Simulation summary

PBEsol predicts that a neutral vacant Zr site (VZr) (next to 1 Bi and 11 Zr) in Zr$_8$Bi (I4/mmm) (Zr-rich limit, 27-atom supercell) has a formation enthalpy of 2.3 eV. SevenNet-l3i5 (machine-learned potential) predicts that a neutral vacant S site (VS) (site 1 of 4) in Cd$_5$ZnS$_4$Te$_2$ (P3m1) (36 atoms per supercell, pure elements as reference) has a formation enthalpy of 2.8 eV. SevenNet-l3i5 (machine-learned potential) gives a neutral Se vacancy in Pd3NiSe4 (P42/m) (32-atom cell, from the pure elements) a formation enthalpy of 2.0 eV. r2SCAN predicts that a neutral vacant Pd site (VPd) (site 2 of 4) in Y$_3$Pd$_8$Cu (Cm) (36 atoms per supercell, pure elements as reference) has a formation enthalpy of 1.6 eV. r2SCAN+SOC gives a neutral Sb vacancy (site 1 of 2) in FrRbSb3 (Fmmm) (30-atom cell, from the pure elements) (remark: doubtful: it includes the strain energy of another functional's geometry) a formation enthalpy of 1.4 eV. r2SCAN gives a neutral H interstitial in MgCdZnS3 (Cm) (36-atom cell, from the pure elements) a formation enthalpy of 2.2 eV. MS-B86bl gives a neutral vacant Pb site (VPb) (site 1 of 4) in Pb$_4$Cd$_3$S$_5$Te$_2$ (P1) (28 atoms per supercell, pure elements as reference) (remark: doubtful: it includes the strain energy of another functional's geometry) a formation enthalpy of 1.5 eV. r2SCAN gives a neutral vacant Ba site (VBa) (13-fold site) in Ba$_4$BiTeO (Cmcm) (28 atoms per supercell, pure elements as reference) a formation enthalpy of 0.5 eV. PBEsol gives a neutral Mo-on-Nb antisite defect (MoNb) in NbWMo$_2$ (P4/mmm) (32 atoms per supercell, pure elements as reference) a formation enthalpy of 0.3 eV. AM05 predicts that a neutral C interstitial in TiTaRu6 (P4/mmm) (32-atom cell, from the pure elements) (remark: doubtful: it includes the strain energy of another functional's geometry) has a formation enthalpy of -1.1 eV. HSE06 predicts that a neutral vacant Ag site (VAg) in ScAgTe$_2$ (R3m) (28 atoms per supercell, pure elements as reference) (remark: doubtful: it includes the strain energy of another functional's geometry) has a formation enthalpy of 0.7 eV. r2SCAN-L gives a neutral Pt vacancy in Sc3Ru2Pt (P-3m1) (36-atom cell, from the pure elements) (remark: doubtful: it includes the strain energy of another functional's geometry) a formation enthalpy of 3.4 eV.